DFT results

interface between Ru (0001) and MgF2 (100) (rutile structure) | r2SCAN+rVV10 with HSE06 band edges | electron Schottky barrier: 3.23 eV
interface between RuAl (110) and LaAlO3 (10−10) (rhombohedral perovskite structure) | r2SCAN+rVV10 with HSE06 band edges | electron Schottky barrier: 1.99 eV
Bi contact to Ge (110) | r2SCAN with HSE06 band edges | electron Schottky barrier: 0.636 eV | hole Schottky barrier: 0.0164 eV
tetragonal ZrH2 (101) on top of tetragonal BaCu2O2 (100) | r2SCAN+rVV10 with HSE06 band edges (remark: this method failed a lab check: a barrier's change between two metals on one substrate) | electron Schottky barrier: 0.355 eV | hole Schottky barrier: 2.23 eV
hexagonal NiSb (10-10) on top of orthorhombic RuAl2 (101) | r2SCAN+rVV10 with HSE06 band edges (remark: this method failed a lab check: a barrier's change between two metals on one substrate) | electron Schottky barrier: 0.806 eV | hole Schottky barrier: -0.212 eV
Nb2CS2 contact to ML MoSSe (S side down) | r2SCAN+rVV10 with HSE06 band edges (remark: this method failed a lab check: a barrier's change between two contacts, against spectra) | electron Schottky barrier: 1.16 eV | hole Schottky barrier: 0.792 eV
cubic Ag (100) on top of hexagonal YSF (0001), coincidence cell 4 | r2SCAN+rVV10 with HSE06 band edges (remark: this method failed a lab check: a barrier's change between two metals on one substrate) | electron Schottky barrier: 0.707 eV | hole Schottky barrier: 2.83 eV
cubic Ag (111) on top of trigonal Ba5Nb4O15 (0001) | r2SCAN+rVV10 with HSE06 band edges (remark: this method failed a lab check: a barrier's change between two metals on one substrate) | electron Schottky barrier: 0.512 eV | hole Schottky barrier: 3.59 eV
hexagonal La (0001) on top of trigonal BaMg2As2 (0001) | r2SCAN+rVV10 with HSE06 band edges (remark: this method failed a lab check: a barrier's change between two metals on one substrate) | electron Schottky barrier: 0.132 eV | hole Schottky barrier: 1.44 eV
cubic TiN (100) on top of tetragonal K2PdCl4 (001) | r2SCAN+rVV10 with HSE06 band edges (remark: this method failed a lab check: a barrier's change between two metals on one substrate) | electron Schottky barrier: 1.03 eV | hole Schottky barrier: 2.02 eV
tetragonal TiAl3 (112) on top of orthorhombic AlInN2 (010) [wurtzite (10-10)] | r2SCAN+rVV10 with HSE06 band edges (remark: this method failed a lab check: a barrier's change between two metals on one substrate) | electron Schottky barrier: 0.344 eV | hole Schottky barrier: 2.17 eV
hexagonal ScTe (10-13) on top of triclinic Nb2Se9 (010) | r2SCAN+rVV10 with HSE06 band edges (remark: this method failed a lab check: a barrier's change between two metals on one substrate) | electron Schottky barrier: 0.851 eV | hole Schottky barrier: 0.637 eV
cubic Pt (110) on top of orthorhombic YScO3 (100) | r2SCAN+rVV10 with HSE06 band edges (remark: this method failed a lab check: a barrier's change between two metals on one substrate) | electron Schottky barrier: 3.59 eV | hole Schottky barrier: 2.71 eV
C2/m NbSb2(001) on Ia-3 Lu2O3(110) | r2SCAN+rVV10 with HSE06 band edges (remark: this method failed a lab check: a barrier's change between two metals on one substrate) | electron Schottky barrier: 1.41 eV | hole Schottky barrier: 4.31 eV
orthorhombic Ni2Si (001) on top of tetragonal Ca4Bi2O (001), coincidence cell 2 | r2SCAN+rVV10 with HSE06 band edges (remark: this method failed a lab check: a barrier's change between two metals on one substrate) | electron Schottky barrier: 1.07 eV | hole Schottky barrier: -0.150 eV
hexagonal C (0001) on top of trigonal SrGeTeO6 (11-22) | r2SCAN+rVV10 with HSE06 band edges (remark: this method failed a lab check: a barrier's change between two metals on one substrate) | electron Schottky barrier: 1.29 eV | hole Schottky barrier: 3.96 eV
interface between Ni (001) and SrHfO3 (001) (orthorhombic perovskite structure) | r2SCAN+rVV10 with HSE06 band edges | electron Schottky barrier: 1.93 eV
hexagonal MgB2 (0001) on top of orthorhombic ZrO2 (100) | r2SCAN+rVV10 with HSE06 band edges (remark: this method failed a lab check: a barrier's change between two metals on one substrate) | electron Schottky barrier: 1.59 eV | hole Schottky barrier: 3.92 eV
interface between Ag (111) and Sr-ended SrHfO3 (010) (orthorhombic perovskite structure) | r2SCAN+rVV10 with HSE06 band edges | electron Schottky barrier: 3.13 eV
Os (10-10) contact to ML MoSSe (Se side down) | r2SCAN+rVV10 with HSE06 band edges (remark: this method failed a lab check: a barrier's change between two contacts, against spectra) | electron Schottky barrier: 0.956 eV | hole Schottky barrier: 0.991 eV
interface between Au (111) and SnO2 (110) (rutile structure) | r2SCAN+rVV10 with HSE06 band edges | electron Schottky barrier: 0.0104 eV; vs measured: Au on SnO2: Schottky barrier for electrons 0.98 eV (298 K, photoresponse)
Fm-3m Ag(111) on I-42d AgAlTe2(101) | r2SCAN+rVV10 with HSE06 band edges (remark: this method failed a lab check: a barrier's change between two metals on one substrate) | electron Schottky barrier: 1.05 eV | hole Schottky barrier: 0.917 eV
hexagonal TaB2 (10-12) on top of cubic CdTe (110) | r2SCAN+rVV10 with HSE06 band edges (remark: this method failed a lab check: a barrier's change between two metals on one substrate) | electron Schottky barrier: 0.0677 eV | hole Schottky barrier: 1.22 eV
TaN contact to Ga2AsP (001) | r2SCAN with HSE06 band edges (remark: this method failed a lab check: a barrier's change between two contacts on one III–V crystal; this method failed a lab check: a barrier's change between two nitrides or other such compounds on Si or Ge) | electron Schottky barrier: 1.52 eV | hole Schottky barrier: 0.288 eV